With HISS+SOC, we obtain for Pb4SSe3 (Pmm2) a theoretical largest eigenvalue gap in the neighborhood of the Fermi level of 0.215 eV and a theoretical energy separation between the highest filled and lowest empty states of 0.215 eV.

With r2SCAN, we obtain for YPtSn (10-10) (P-62m) (6.4-Å-thick slab) a ⟨dNN⟩ of 2.802 angstrom, a vertical distance between the film's topmost and bottommost nuclei of 4.946 angstrom and a separation of the closest pair of atoms of 2.698 angstrom.

With LDA (VWN), we obtain for Ca3Ir4Sn4 (I-43m) a theoretical bandgap energy of 0.00 eV.

With HSE06, we obtain for TlIO4 (001) (I4_1/a) (12.6-Å-thick slab) a ⟨dNN⟩ of 1.959 angstrom, a vertical distance between the film's topmost and bottommost nuclei of 11.59 angstrom and a separation of the closest pair of atoms of 1.761 angstrom.